Computed values

formula, symmetry, functional, result
gadolinium oxyhydroxide, "P21/m, No. 11", r²SCAN, "Gd 5d electron count per atom (filled states) 1.2; gadolinium 5d band centre (filled states only, valence band top at zero) -2.25 eV; Gd 4f electron count per atom (filled states) 7.1; gadolinium 4f band centre (filled states only, valence band top at zero) -2.06 eV; O 2p electron count per atom (filled states) 4.9; oxygen 2p band centre (filled states only, valence band top at zero) -2.09 eV"
AlLi6Sb3, "P21/m, No. 11", r²SCAN, volume per atom 21.6 Å^3/atom